Task: estimate the GGA-PBEsol result for Zr2VIn3 (R-3m) (on the lattice of Zr2VAl3).
Answer: net magnetization 0.12 μB per atom

Task: estimate the GGA-PBEsol result for V4Cr2N3 (C2) (lattice parameters set to Nb2V4N3 values).
Answer: net magnetization 0.16 μB per atom

Task: estimate the WC result for Zr3Ir6Fe2Co (C2/m).
Answer: net magnetization 0.32 μB per atom

Q: What does GAM give for Co6ZnGaSn4 (P6/mmm) (lattice parameters set to Co6ZnGaGe4 values)?
A: The net magnetization is 0.23 μB per atom.

In the lab, MnAu4 (Ni4Mo type, I4/m) shows a saturation moment per atom of 0.83 μB (0 K, ordered state).
Q: What does WC give for MnAu4 (C2/m) (remark: not the ground state)?
A: The net magnetization is 0.00 μB per atom.

As measured, Fe3PtN (Pm-3m) has a saturation moment per atom of 1.58 μB (fcc).
Task: estimate the GGA-PBEsol result for Fe3PtN (Pm-3m).
Answer: net magnetization 1.57 μB per atom

Task: estimate the GGA-PBEsol result for V3Cr (P4/mmm) (on the lattice of Ta3Cr).
Answer: net magnetization 0.04 μB per atom

Q: What does GGA-PBEsol give for Fe7Pt (Im-3m) (lattice parameters set to Fe7Ni values)?
A: The net magnetization is 2.14 μB per atom.